2H-WS<sub>2</sub>, Y on the W site, 1 out of 8
functional: r2SCAN+D3(BJ)
substitution energy: 1.02 eV

Sr<sub>2</sub>Cu<sub>3</sub>ZnSn<sub>4</sub> (C222), Bi on the Sn site (site 1 of 3), 1 out of 12
functional: PET-MAD-S 1.6 (machine-learned potential)
substitution energy: 0.28 eV

VPt<sub>2</sub>S<sub>6</sub> (P-3m1), Fe on the vanadium site, 1 out of 4
functional: r2SCAN
remark: doubtful: it includes the strain energy of another functional's geometry
substitution energy: 2.06 eV

TiTaRu<sub>6</sub> (P4/mmm), Pd on the Ru site (next to 8 Ru and 4 Ti), 1 out of 24
functional: HSE06
substitution energy: -0.12 eV

δ-AuSn (P6<sub>3</sub>/mmc), Li on the Au site, 1 out of 16
functional: r2SCAN+rVV10
substitution energy: -0.46 eV

LiZn<sub>2</sub>GaSe<sub>4</sub> (I-42m), Sn on the Ga site, 1 out of 4
functional: HSE06
substitution energy: 1.89 eV

UOs<sub>2</sub>Si<sub>2</sub> (Fmmm), Bi on the Si site, 1 out of 16
functional: PBEsol
substitution energy: 3.77 eV

YZr4N4 (I4/m), O substituting for N, 1 in 16
functional: MACE-MPA-0 (machine-learned potential)
substitution energy: -1.53 eV